Cu2CdGeTe3S (Cm)
functional: r2SCAN+rVV10
bulk modulus K: 59 GPa

Pt5Cu (Cmmm)
functional: r2SCAN meta-GGA
bulk modulus K: 255 GPa

La2Nb2O5Se2 (I4/mmm)
functional: r2SCAN meta-GGA
bulk modulus K: 111 GPa

ZnFe(O2)F5 (Imma)
functional: r2SCAN+U
bulk modulus K: 36 GPa

Gd2Co2Al (Immm)
functional: r2SCAN meta-GGA
bulk modulus K: 79 GPa

Cu5Si2S7 (Cc)
functional: r2SCAN meta-GGA
bulk modulus K: 87 GPa

MgRhPdSn (F-43m)
functional: r2SCAN meta-GGA
bulk modulus K: 145 GPa

C8H4N2O2 (P2_1/c)
functional: r2SCAN+rVV10
bulk modulus K: 17 GPa

Ca2TaVO6 (P-1)
functional: r2SCAN+U
bulk modulus K: 179 GPa

MgZrZn10 (Pmmm)
functional: r2SCAN meta-GGA
bulk modulus K: 95 GPa

C14H8CuN8 (Cc)
functional: r2SCAN+rVV10
bulk modulus K: 16 GPa

LaHfIr (P4/nmm)
functional: r2SCAN meta-GGA
bulk modulus K: 102 GPa

Cu2CdSnTe2Se2 (Fmm2)
functional: r2SCAN+rVV10
bulk modulus K: 57 GPa

Mg3Au2Al (Immm)
functional: r2SCAN meta-GGA
bulk modulus K: 74 GPa

Mg4HfPd5 (P4/mmm)
functional: r2SCAN meta-GGA
bulk modulus K: 88 GPa

inverse weberite MnFeF5·2H2O
functional: r2SCAN+U
bulk modulus K: 57 GPa

ScHfIn6 (P4/mmm)
functional: r2SCAN meta-GGA
bulk modulus K: 73 GPa

K2MgF4 (I4/mmm)
functional: r2SCAN meta-GGA
bulk modulus K: 54 GPa

SrV(PO4)2 (C2/m)
functional: r2SCAN+U
bulk modulus K: 76 GPa

Na2PdS2 (Cmc21)
functional: r2SCAN meta-GGA
bulk modulus K: 44 GPa

La3ScAl2O9 (P-3m1)
functional: r2SCAN meta-GGA
bulk modulus K: 194 GPa

CaAg2Au4Al (R-3m)
functional: r2SCAN meta-GGA
bulk modulus K: 98 GPa

TiW (Pmmn)
functional: r2SCAN meta-GGA
bulk modulus K: 188 GPa

RbGe3TaO9 (P-6c2)
functional: r2SCAN meta-GGA
bulk modulus K: 73 GPa